Computed values

r²SCAN run on InGaZnO4 with an amorphous structure, Zn atom (bonded to 3 O and 1 H; to 4 O without the defect; 1.71 Å from the defect) at an O vacancy holding one H (charge +1; as H on metal; the missing O was bonded to 1 Ga and 3 Zn; nearest metals Zn at 1.8 Å, Zn at 1.9 Å, Zn at 2.6 Å, Ga at 3.0 Å and In at 3.4 Å) (remark: such values missed their lab check; a learned potential made the glass; the sign means little, as η is near 1) finished: quadrupole coupling C_Q of ⁶⁷Zn = 14.6 MHz, field-gradient asymmetry η = 0.99